Computed values

According to transition-state theory on optB88-vdW//r2SCAN+rVV10, the reaction HfCp2Cl2 → Hf(C5H5)2Cl* + Cl* (HfCp2Cl2 = dichlorobis(cyclopentadienyl)hafnium) at a full inhibitor layer of butanethiol (bound by BuSH → C4H9S* + ½ H2; 6.1 per nm²), less one molecule per cell, on Cu (111), bare (10 Pa gas pressure, 1.48 nm² cell) (remark: not checked against measurements; a product has no bond to the surface, and might desorb; a surface atom is drawn up, over an unknown barrier; an unconfirmed saddle; its electronic state is in doubt; the inhibitors move aside, over an unknown barrier; with estimated vibrations) has a decadic logarithm of the reverse reaction rate constant, k in s⁻¹, at 250 °C of 5.2.

According to r2SCAN meta-GGA, SiC (P6_3mc) (4H, strained along the (11-20) normal, no Poisson relaxation) (remark: not checked against measurements) has an ideal strength under uniaxial strain (first maximum of the true stress) of 59.0 GPa, a nominal tensile strain at the stress maximum of 27 % and a theoretical strength as a fraction of the constrained modulus of 0.112.

At the r2SCAN+rVV10 level, Si-doped rutile TiO2 (1 Si replacing Ti in 8 formula units) (fully relaxed, space group C2/m) (remark: not checked against measurements) shows a mean distance between titanium and its coordinating neighbours of 1.944 Å, a min. Ti bond length of 1.873 Å, a CN_eff(Ti) of 5.8, a largest Ti displacement magnitude u_max from ideal positions of 0.15 Å, a mean distance between silicon and its coordinating neighbours of 1.807 Å and a min. Si bond length of 1.780 Å.

At the HSE06 hybrid DFT level, interstitial H in amorphous InGaZnO4 (168-atom sample no. 8) (remark: a learned potential made the glass; the activation energy is too high, to judge by measurements; corrected for the glass's own relaxation) shows a minimax barrier for long-range diffusion starting at the lowest-energy site, charge state +1 of 1.43 eV.

At the scalar-relativistic LDA level, an isolated pair of neutral P and Br atoms (lowest electronic state found, classical scattering by the repulsive part of the potential, by centre-of-mass energy) (remark: not checked against measurements) shows a cross section for momentum transfer at an energy of 100 eV of 3.70 Å², a cross section for momentum transfer at an energy of 300 eV of 2.12 Å², a cross section for momentum transfer at an energy of 1000 eV of 1.04 Å² and a cross section for momentum transfer at an energy of 3000 eV of 0.489 Å².

At the r2SCAN-D4//ωB97X-D3(BJ) level, gaseous SiMe3(OAc) (name: (acetato)trimethylsilane) (remark: not checked against measurements; the ion is at best metastable) shows an electron affinity E(optimized neutral) − E(optimized anion) of -0.77 eV and an E(neutral) − E(anion) at the anion's equilibrium geometry of 1.27 eV.

At the r2SCAN+rVV10 level, a substrate-free (100) film of beta-Ga2O3 (C2/m) made up of 6 cationic layers (2×1 slab with H2O adsorbed on both sides, 1 per 35 Å² on each, indexed to a 12.2 × 3.0 × 5.8 Å cell) (remark: not checked against measurements) shows an energy relative to the bulk β (C2/m) phase and free H2O at 0 K of 98.7 meV per cation.

According to PBE0-D3(BJ)/SMD//B3LYP-D4, Si–N bond cleavage in Si(NH2)2F-NHSiH3 (a silicon nitride cluster model) by HF2⁻ with NH4⁺ in aqueous solution (associative reaction path, 1 M etchant as a preformed complex, 3 added explicit waters) (remark: this method missed its lab check) has a ΔG_RC relative to isolated reactants (T = 25 °C) of 20.2 kJ mol⁻¹, a Gibbs free energy change at 25 °C from the separated reactants to transition state 1 (Si-F bond-forming step) of 33.9 kJ mol⁻¹, a G(first intermediate, adduct) − G(separated reactants) at 25 °C of -27.3 kJ mol⁻¹, a Gibbs free energy change from the isolated reactants to the second transition state (hydrogen transfer) at 25 °C of -14.3 kJ mol⁻¹, a Gibbs free energy of the second intermediate (adduct) relative to the separated reactants at 25 °C of -21.0 kJ mol⁻¹ and a free energy of the Si–F bond-forming transition state TS3 relative to the isolated reactants at 25 °C of -5.0 kJ mol⁻¹.

According to HSE06-D3(BJ)//r2SCAN+rVV10, the reaction N-W(NtBu)2(NMe2)* + NH3 → N-W(NtBu)2(NH2)* + HNMe2 (co-reactant's ligand exchange; following N-H* + W(NtBu)2(NMe2)2 → N-W(NtBu)2(NMe2)* + HNMe2; the grafted W is bonded to one NH of the surface) on β-Si3N4 (0001) surface with NH2 and NH densities of 6.0 and 6.0 nm⁻², respectively (in-plane supercell area 1.50 nm²) (remark: not checked against measurements) has a ΔE_ads before reaction (negative if bound) of -0.27 eV, an overall reaction energy, from separated reactants to separated products of 0.31 eV, an energy of reaction from isolated reactants to isolated products, at the best site identified of 0.24 eV, an energy of reaction from isolated reactants to adsorbed products, before any product desorbs of -0.06 eV and a desorption energy E_des (gaseous product) of 0.37 eV.

At the r2SCAN+rVV10 level, Ba-doped monoclinic Hf0.5Zr0.5O2 (P21/c) with Ba on 6.25% of cation sites and charge-compensating vacancies on 3.12% of O sites (epitaxial constraint: polar phase (001), biaxial strain -2%, orientation of lowest energy for this phase, 1 SQS, Hf15Zr15Ba2O62) shows a CN_eff(O) of 3.2 and an average bond length l_av of O of 2.115 Å.

At the CCSD(T)//ωB97X-D3(BJ) level, the reaction ZnH(NH2)(g) + e⁻ → ZnH⁻(g) + NH2(g) (remark: not checked against measurements) shows a thermodynamic threshold energy at 0 K of 2.89 eV.

At the optB88-vdW//rev-vdW-DF2 level, MoH(EtCp)2 adsorbed on Mo(110) (remark: the same calculation in rev-vdW-DF2 missed its lab check) shows a formation energy relative to Mo(s), CH4(g) and H2(g) of 9.80 eV.

According to r2SCAN+rVV10, aniline adsorbed on TiN(111), with a full layer of NH in the places of the next N (associative (non-dissociative) adsorption at 1.08 nm⁻²) (remark: an idealized termination) has a min. nonbonded d(C···H), C in adsorbate, H in surface of 2.57 Å.

According to scalar-relativistic r2SCAN, a neutral O atom interacting with a neutral Na atom in vacuum (lowest-lying state found, taken as positive with the positive pole at Na) has an electric dipole moment at an internuclear distance of 0.07 Å of 5.44 D, an electric dipole moment at an internuclear distance of 0.1 Å of 4.15 D, an electric dipole moment at an internuclear distance of 0.125 Å of 3.24 D, an electric dipole moment at an internuclear distance of 0.15 Å of -0.54 D, an electric dipole moment at an internuclear distance of 0.2 Å of -1.12 D and an electric dipole moment at an internuclear distance of 0.25 Å of -1.20 D.

According to r2SCAN meta-GGA, an O atom (bonded to 3 Ga and 1 Zn; 2.67 Å from the defect) at an O vacancy holding one H (charge -1; as H on metal; the missing O was bonded to 3 Ga; nearest metals Ga at 1.5 Å, Ga at 1.7 Å, Ga at 2.1 Å, Ga at 3.2 Å and Ga at 3.4 Å) in a-GaZnO (Ga:Zn = 5:1) (remark: not checked against measurements; a learned potential made the glass; metals trap two of the electrons, and in HSE06 such forms are almost never as stable as charge +1; without the cell's charged background, about 0.2 eV higher per unit of positive charge; with the core hole its sign may differ) has an O 1s BE shift (initial state only) vs. mean O BE of the defect-free film of -0.31 eV and an initial-state O 1s core-level binding energy shift relative to the same atom in the defect-free structure of -0.22 eV.

According to HSE06 on r2SCAN geometries, an O atom (bonded to 3 In; to 4 In without the defect; 2.69 Å from the defect) at an O vacancy (charge 0; the missing O was bonded to 1 In, 1 Ga and 1 Zn; nearest metals Ga at 1.5 Å, Zn at 1.7 Å, In at 2.4 Å, Zn at 3.2 Å and In at 3.7 Å) in non-crystalline In–Ga–Zn oxide with [In]:[Ga]:[Zn] = 5:1:6 (remark: such values missed their lab check; a learned potential made the glass) has a ¹⁷O quadrupole coupling constant (C_Q) of 5.42 MHz.